{"compound": "Na2MoO4", "space_group": "No. 63", "method": "r2SCAN meta-GGA", "theoretical density [g/cm3]": 3.29, "E_hull (compound itself excluded from the hull) [meV per atom]": 36, "E_coh [eV per atom]": 4.94, "observed": "Na2MoO4 (cubic, H1_1 type, Fd-3m): density = 3.6 g/cm³"}
{"compound": "RhInSn", "space_group": "No. 69", "method": "r2SCAN meta-GGA", "magnetic moment per atom [Bohr magnetons per atom]": 0.00}
{"compound": "BeAl2S4", "space_group": "No. 227", "method": "r2SCAN+rVV10", "theoretical density [g/cm3]": 2.78, "E_hull (compound itself excluded from the hull) [meV per atom]": 4, "E_coh [eV per atom]": 4.63}
{"compound": "Ba3MgS3Cl2", "space_group": "No. 193", "system": "(0001) surface plane", "method": "r2SCAN+rVV10", "ionisation energy [eV]": 5.45}
{"compound": "ZrO2: monoclinic ZrO2 with 1 N, 1 Ti and 1 H added, and 1 Zr removed, in charge state −2, structure 6b4539", "method": "PBEsol", "E − E_start [eV]": -2.31}
{"compound": "zinc-doped GaAs with a dopant concentration of 10^18.1 cm⁻³, grown at 675 °C and anion share 0.5", "method": "r2SCAN", "remark": "an upper limit", "common logarithm of the compensating charge per cubic centimetre": 12}
{"compound": "Li15Mg2Ga15O32", "space_group": "R-3m", "method": "r2SCAN meta-GGA", "magnetic moment per atom [Bohr magnetons per atom]": 0.00}
{"compound": "Mg3Pd13Sb2", "space_group": "No. 139", "method": "r2SCAN meta-GGA", "theoretical density [g/cm3]": 9.52, "E_hull (compound itself excluded from the hull) [meV per atom]": -3, "E_coh [eV per atom]": 4.03, "total DOS at the Fermi energy [per eV per atom]": 0.25}
{"compound": "NaCu2Se2", "space_group": "I4/mmm", "system": "(001) surface", "method": "DFT (PBE)", "surface energy γ [J/m^2]": 0.16}
{"compound": "MoAl12", "space_group": "No. 204", "system": "(100) surface plane", "method": "r2SCAN meta-GGA", "surface energy γ [J/m^2]": 1.26}
{"compound": "Cs2AgRhF6", "space_group": "Fm-3m", "method": "r2SCAN meta-GGA", "formation enthalpy [eV per atom]": -2.28}
{"compound": "CsBS2", "space_group": "C2/c", "method": "r2SCAN+rVV10", "formation enthalpy [eV per atom]": -1.03}
{"compound": "InAlO3", "space_group": "No. 12", "method": "r2SCAN meta-GGA", "volume [A^3/atom]": 11.8}
{"compound": "LaErAl4", "space_group": "No. 164", "method": "r2SCAN meta-GGA", "formation enthalpy [eV per atom]": -0.54}
{"compound": "La3CuGaS7", "space_group": "No. 173", "method": "r2SCAN meta-GGA", "formation enthalpy [eV per atom]": -1.80}
{"compound": "K2CuNbSe4", "space_group": "No. 70", "system": "H(i) defect", "method": "the study of a defect (r2SCAN+rVV10, against HSE06's band edges)", "ΔHf of the defect at EF = E_VBM + Eg/2 in its most favorable growth limit [eV]": 1.95, "E_f(H_i⁺, EF = E_VBM) [eV]": 1.11}
{"compound": "NbMoAs2S4", "space_group": "No. 10", "method": "r2SCAN meta-GGA", "calculated energy band gap [eV]": 0.00}
{"compound": "LaGeSi", "space_group": "No. 109", "method": "DFT (PBEsol)", "magnetic moment per atom [Bohr magnetons per atom]": 0.00}
{"compound": "PbCuI3", "space_group": "No. 156", "system": "orbitals: Cu I Pb", "method": "r2SCAN+rVV10", "proportion of lead p states at the bottom of the conduction band of a free-standing single layer [%]": 74}
{"compound": "lanarkite (Pb2O(SO4))", "method": "r2SCAN meta-GGA", "theoretical density [g/cm3]": 6.95, "E_hull (compound itself excluded from the hull) [meV per atom]": -13, "E_coh [eV per atom]": 4.37, "observed": "density = 6.92 g/cm³ (lanarkite, given as specific gravity)"}
{"compound": "InTiSeBr5", "space_group": "No. 7", "method": "HSE06 hybrid DFT", "calculated smallest direct gap [eV]": 2.31}
{"compound": "NiCuSb2", "space_group": "No. 164", "system": "(10-10) surface plane, no spin", "method": "DFT (PBE)", "work function [eV]": 4.46}
{"compound": "Tm2BCN", "space_group": "I4mm", "method": "r2SCAN meta-GGA", "theoretical density [g/cm3]": 9.60, "total DOS at the Fermi energy [per eV per atom]": 0.198}
{"compound": "RbYSe2", "space_group": "No. 166", "method": "r2SCAN+rVV10", "magnetic moment per atom [Bohr magnetons per atom]": 0.00}
{"compound": "NV⁻ defect in diamond strained by (−0.28, −0.28, +0.14)%", "method": "r2SCAN with broken-symmetry determinants", "energy of the S = 0 state relative to the S = 1 state [eV]": 0.29}
{"compound": "Zr3Te", "space_group": "I-4", "system": "(101) surface", "method": "r2SCAN meta-GGA", "surface energy γ [J/m^2]": 1.27}
{"compound": "Ni2IrZn2", "space_group": "No. 12", "system": "(112) surface plane", "method": "RPBE", "adsorption energy of atomic carbon at the GGA-RPBE level [eV]": 2.12}
{"compound": "Tl2MgS2", "space_group": "No. 164", "system": "(0001) surface plane", "method": "r2SCAN+rVV10", "surface energy γ [J/m^2]": 0.16}
{"compound": "Si: silicon with 1 In and 2 Si added, in charge state +2, structure 6fcd45", "method": "PBEsol", "E − E_start [eV]": -1.36}
{"compound": "Ca5HO4", "space_group": "No. 87", "method": "r2SCAN+rVV10", "magnetic moment per atom [Bohr magnetons per atom]": 0.00}
{"compound": "CeSF", "space_group": "P4/nmm", "system": "U: 5, valence: 3", "method": "r2SCAN+U, with Ce³⁺ and U = 5 eV", "r2SCAN+U energy of the highest occupied 4f state [eV]": -1.8, "position of the lowest unoccupied 4f level (r2SCAN+U) [eV]": 4.2}
{"compound": "ScSBr", "space_group": "Pmmn", "method": "rev-vdW-DF2", "formation enthalpy [eV per atom]": -1.93}